Calculated properties

At the r2SCAN level, an O atom (bonded to 1 In and 3 Ga; 2.63 Å from the defect) (the higher in coupling of 2 such) at interstitial H (charge +1; as a hydroxyl; nearest metals Ga at 2.3 Å, In at 2.6 Å, Ga at 2.6 Å, Zn at 2.7 Å and Ga at 2.9 Å) in non-crystalline InGaZnO4 (remark: such values missed their lab check; a learned potential made the glass) shows a quadrupole coupling C_Q of ¹⁷O of 2.60 MHz and a field-gradient asymmetry η of 0.62.